First-principles data

Crystal, Space group, Case, Theory, Remark, Result
AuSr2, Pnnm, -, HISS, -, density of states within about 0.2 eV of the Fermi energy 0.552 states/eV per atom
TiCrSi3C5, P3m1, -1% (0001) biaxial strain, DFT-r2SCAN, -, unit-cell edge length a 3.107 Å; c-axis lattice parameter 13.07 Å; crystallographic density Dx 3.709 g cm⁻³; mean nearest-neighbour distance 1.900 Å; min. Ti–1NN distance 1.976 Å; maximum first-shell bond length around titanium 2.096 Å
MoSrS4, I4_1/a, -, DFT-PBEsol, doubtful, average ε∞ 7.586; directionally averaged long-wavelength refractive index 2.754
In5ZnCa, P4/mmm, -, DFT-PBEsol, -, B0 45 GPa
Hg3S2Se, C2/c, keeping the Pb3S2Se lattice, TM, -, calculated bandgap energy 0.37 eV
Ca2MgF6, P-31m, -, DFT-PBEsol, without LO-TO splitting, highest Γ-point phonon frequency 426 1/cm
SnGeO4, Pnc2, -, DFT-PBEsol, -, cell volume per atom 10.6 A^3/atom
AlB3P4, Cm, "+1.6% biaxial strain in the (010) plane, other dimensions held", SCAN, -, calculated bandgap energy 0.72 eV
FeV3, Pm-3n, -0.75% (001) biaxial strain, DFT-PBEsol, -, lowest zone-center optical phonon frequency (negative if imaginary) 182.5 1/cm
TiP-type ZrAs, P6_3/mmc, -, DFT-HSE06, -, density of states within about 0.2 eV of the Fermi energy 0.255 states/eV per atom
L12-ordered Pt3Ni, -, -, DFT-PBEsol, without LO-TO splitting, highest Γ-point phonon frequency 213 1/cm
Cu6ScY, P4/mmm, keeping the YScZn6 lattice, optB88-vdW, -, density of states within about 0.2 eV of the Fermi energy 0.617 states/eV per atom
GeSiC, P3m1, at p = 9 GPa, DFT-r2SCAN, -, volume strain εV -5.787 %
ScIn3Se6, R3, on the lattice of ScIn3S6, M08-SO, -, calculated smallest direct gap 4.046 eV
ZnLiNaO2, P3m1, -, DFT-PBEsol, -, calculated bandgap energy 1.66 eV
AlV6Sb, Pm-3, -, DFT-r2SCAN, -, cell volume per atom 14.3 A^3/atom
ordered Mg0.75Cd0.25Se, P-43m, -, DFT-PBEsol, -, cell volume per atom 26.6 A^3/atom
B2 CoHf, Pm-3m, -, DFT (LDA), not the ground state, density of states within about 0.2 eV of the Fermi energy 1.013 states/eV per atom; average Fermi velocity 4.313 10⁵ m/s; spin polarisation of the electronic states near the Fermi level -7.17 %; largest local magnetic moment (spin contribution) 0.238 μ_B
CoPd2Si6, P-3m1, -, DFT-r2SCAN, -, phonon-limited basal-plane resistivity at 300 K 17.14 μΩ·cm; phonon-limited resistivity along the c axis at 300 K 28.41 μΩ·cm; e-ph coupling constant 0.354; electron MFP at 300 K 10.83 nm
Na3Fr2Cl5, C2/m, -, DFT-HSE06, -, calculated bandgap energy 5.66 eV
Pt2ZrSSe5, P3m1, "ε_[0001] = +1.5%, uniaxial", MS-B86bl, -, density of states within about 0.2 eV of the Fermi energy 0.104 states/eV per atom
Ti2Nb2CN2, Imm2, -, vdW-DF2, -, cell volume per atom 12.4 A^3/atom
VScO4, P2/c, -, DFT-PBEsol, -, lowest zone-center optical phonon frequency (negative if imaginary) 90.98 1/cm; average ε∞ 6.786; directionally averaged long-wavelength refractive index 2.605
MgCu2SiSe3Te, Cm, -, HSEsol+SOC, -, calculated smallest direct gap 1.742 eV
ordered AlSI0.5Br0.5, Cm, "+3.6% shear, axes [010] and [100]", HSE06+D3, -, lowest zone-center optical phonon frequency (negative if imaginary) 33.85 1/cm
CuRh2Zr, P4/mmm, -, DFT-r2SCAN, -, formation enthalpy -0.65 eV per atom
AgNi5, Cmmm, keeping the Ni5In lattice, DFT-r2SCAN, -, lowest zone-center optical phonon frequency (negative if imaginary) 125.1 1/cm
ordered ZnGa0.5Al0.5, C2/m, at p = 4 GPa, MACE-MPA-0 (machine-learned potential), -, lowest zone-center optical phonon frequency (negative if imaginary) 51.63 1/cm
Ga3Al2InN6, P1, -, optB88-vdW, -, electron effective mass 0.21 m_0
Cu2ZnSiSe4, I-42m, -, PET-OMAD-S (machine-learned potential), -, cell volume per atom 20.7 A^3/atom
ZrZnSn2, P4/mmm, at 1.5 GPa, DFT-r2SCAN, -, calculated bandgap energy 0.00 eV
InLa2CaN, P4/mmm, -, DFT-PBEsol, -, B0 67 GPa